Computed values

Crystal & Case & Theory & Remark & Result \\
\hline
wurtzite zinc oxide & sulfur-for-oxygen substitution (S_O), electrically neutral, 1x10^20 defects/cc & r2SCAN + T-matrix and Boltzmann transport & this method missed its lab check & mean phonon-defect scattering rate at 1.5 THz (mass perturbation only) 0.051 ns⁻¹; mean phonon-defect scattering rate at 2 THz (mass perturbation only) 0.17 ns⁻¹; mean phonon-defect scattering rate at 3 THz (mass perturbation only) 1.3 ns⁻¹; mean phonon-defect scattering rate at 4 THz (mass perturbation only) 0.98 ns⁻¹ \\
an isolated pair of neutral B and Sr atoms & lowest electronic state found, head-on collision, by centre-of-mass energy & scalar-relativistic CCSD(T) & not checked against measurements & classical turning point at 1 eV 1.970 Å; classical turning point at 3 eV 1.759 Å; classical turning point at 10 eV 1.384 Å; classical turning point at 30 eV 1.093 Å; classical turning point at 100 eV 0.818 Å; classical turning point at 300 eV 0.576 Å \\
amorphous In-Ga-Zn oxide (In:Ga:Zn = 2:1:1) & Zn atom (bonded to 4 O at 1.88 to 2.24 Å), defect-free, quenched sample 6 & r²SCAN & such values missed their lab check; a learned potential made the glass & ⁶⁷Zn quadrupolar coupling constant C_Q 36.0 MHz; EFG asymmetry parameter η 0.53 \\
H-terminated Si(100)-(2×1) (one H per dimer atom) & Cl atom (in C3H7Cl2Si; bonded to Si; one of 2 alike) of the adsorbed product of the step Si-H* + Si(nPr)Cl3 → Si-Si(nPr)Cl2* + HCl, adsorbate coverage of 0.85 per nm² & r2SCAN on r2SCAN+rVV10 geometries & the product may have lower forms & net Bader charge of the chlorine atom in the ground state -0.76 e; net Bader charge of the core-ionized chlorine atom, core-hole charge included -0.01 e; extra electrons in the adsorbate's Bader volumes with the core hole relative to the ground state (overestimate of charge transfer) 0.44 \\
Sn-doped tetragonal HfO2 (P42/nmc) with 37.5% of the cation sites substituted & unstressed, disorder represented by a single Hf20Sn12O64 quasirandom cell & r2SCAN+rVV10 & the tetragonal cell is distorted, and is tetragonal only on average & effective CN of Sn 5.8; mean bond length at Sn sites 2.069 Å; effective CN of Hf 6.3; mean bond length at Hf sites 2.124 Å; effective CN of O 3.1; mean bond length at O sites 2.105 Å \\
self-trapped holes (a peroxide at charge +2) in amorphous In-Ga-Zn oxide (In:Ga:Zn = 2:1:3) & mean over sites at the top of the valence band, Fermi level at the conduction band minimum, against the perfect film & r²SCAN & a learned potential made the glass; not checked against measurements, and a related check on crystals missed & energy required to form the defect in charge state +2 2.52 eV \\
surface reaction BH3* + F* ⟶ BH2* + HF* on the Ir(211) slab & - & rev-vdW-DF2 & an earlier saddle may be higher & r(B···H) of the scissile bond in the transition structure 1.91 Å; length of the forming H-F bond in the transition state 1.34 Å; magnitude of the TS imaginary frequency with the slab atoms held fixed 985 1/cm; q_ads(TS), net Bader charge -0.12 e; ZPE difference between transition state and initial state -0.09 eV \\
otherwise hydrogen-saturated 2×1 germanium (001) surface & band of the rock of SiH3 bonded to Ge (4 modes per cell) at the reacting site after the step Si2H6(g) → SiH3* + SiH3* (at the two atoms of one dimer (bare Ge and bare Ge)), slab model with a cell area of 2.6 nm² & rev-vdW-DF2 & not checked against measurements; the product may have lower forms & per-cell infrared absorption intensity for light polarized normal to the surface 0.9 km/mol \\
glassy InGaZnO4 & Ga atom (bonded to 4 O; 3.74 Å from the defect) at an O vacancy (charge 0; the missing O was bonded to 2 In, 1 Ga and 1 Zn; nearest metals Ga at 1.4 Å, In at 2.0 Å, Zn at 2.5 Å, In at 2.7 Å and Zn at 3.2 Å) & r²SCAN & not checked against measurements; a learned potential made the glass; with the core hole its sign may differ & Ga 1s binding energy shift in the initial-state approximation, relative to the Ga mean in the pristine film -0.34 eV; Ga 1s binding energy shift in the initial-state approximation, relative to the same atom without the defect -0.08 eV \\
ZrO2 in the tetragonal P42/nmc structure with Ga replacing 6.25% of the cations, charge-balanced by vacancies on 1.56% of the O sites & coherent with the (001) plane of the polar phase at -1% biaxial strain, in its own most stable orientation, one SQS supercell (Zr30Ga2O63) & r2SCAN+rVV10 & - & cell volume normalized per cation site 33.13 Å^3; mean in-plane stress (tensile positive) -2.7 GPa \\
neutral Xe atom interacting with a neutral Ir atom in vacuum & lowest-energy electronic state found & scalar-relativistic r2SCAN & - & excitation energy from the lowest to the next electron configuration found at 1.2 Å 0.92 eV; excitation energy from the lowest to the next electron configuration found at 1.6 Å 0.84 eV; excitation energy from the lowest to the next electron configuration found at 1.8 Å 0.01 eV; excitation energy from the lowest to the next electron configuration found at 2 Å 0.45 eV; excitation energy from the lowest to the next electron configuration found at 2.2 Å 0.59 eV; excitation energy from the lowest to the next electron configuration found at 2.4 Å 0.24 eV \\
Si–N scission of a water-solvated silicon nitride cluster (Si(NH2)2(OH)-NH2) by HF in combination with the H3O⁺ cation & 3 extra explicit H2O, [preassociated etchant] = 1 M, associative alternative to the lowest-energy path found & ωB97M-V/SMD//B3LYP-D4 & this method missed its lab check; ωB97M-V's Si-N barriers are far below those from measured etch rates & Δ‡G at 25 °C (greatest increase from the reactants or any preceding local minimum) 58.3 kJ/mol \\
gaseous RhCp(C2H4)⁻ & doublet, anion of: (cyclopentadienyl)(ethylene)rhodium & ωB97X-D3(BJ) & - & shortest centre–ligand Rh–C bond distance 2.071 Å; longest centre–ligand distance r_max(Rh–C) 2.339 Å; C2H4-Rh-Cp angle 161 degrees \\
hydroxylated m-ZrO2(-111) with 4.5 × 10¹⁴ bridging OH/cm² & reaction O-H* + HfCl4 → O-HfCl3* + HCl at a full inhibitor layer of trimethoxy(propyl)silane (bound by Si(nPr)(OMe)3 + H* → SiC5H13O2* + CH4O; 2.3 per nm²), less one molecule per cell,, 1.33 nm² periodic slab model & rev-vdW-DF2//r2SCAN+rVV10 & not checked against measurements & reaction energy before product desorption, relative to the separated reactants -2.02 eV; reaction energy between isolated reactants and isolated products -1.61 eV \\
gas-phase dissociation 4-MeOC6H4NH2⁻ (in loosely held pieces) → C7H8NO⁻ (SMILES COc1ccc([NH])cc1) + H & parent molecule: 4-methoxyaniline & ωB97M-V//ωB97X-D3(BJ) & not checked against measurements; the ion is at best metastable & 0 K dissociation energy 1.80 eV \\
the gas-phase reaction InMe2(OiPr) → InHMe2 + Me2CO & - & ωB97M-V//PBE0-D3(BJ) & not checked against measurements & ΔH(298 K) of reaction 89.5 kJ/mol; ΔG (298 K, 1 bar) 39 kJ/mol; ΔG (500 K, 1 bar) 3 kJ/mol; ΔG (700 K, 1 bar) -33 kJ/mol \\